Calculated properties

Tl<sub>4</sub>GeTe<sub>4</sub> (P2<sub>1</sub>, no. 4), non-spin-polarized by r2SCAN+rVV10 => heat of formation -0.3 eV/atom
tetragonal cobalt monoselenide by r2SCAN meta-GGA => heat of formation -0.2 eV/atom; vs measured: CoSe (P63/mmc): formation enthalpy = -14.6 kcal/mol (298 K)
TaAgXe<sub>2</sub>I<sub>6</sub> (Fm-3m, no. 225) by HSE06 hybrid DFT => heat of formation -0.3 eV/atom
InCsCl<sub>3</sub> (Fm-3m, no. 225) by r2SCAN+rVV10 => heat of formation -1.8 eV/atom
Sr2SiB2O7 (P-421m) by HSE06 hybrid DFT => heat of formation -2.9 eV/atom
RbVF6 (Fm-3m) by DFT (PBE) => heat of formation -2.9 eV/atom
AlFeIr<sub>2</sub> (P4/mmm, no. 123) by r2SCAN meta-GGA => heat of formation -0.6 eV/atom
Cu<sub>4</sub>Na<sub>4</sub>Se<sub>3</sub>S (P4mm, no. 99) by r2SCAN meta-GGA => heat of formation -0.7 eV/atom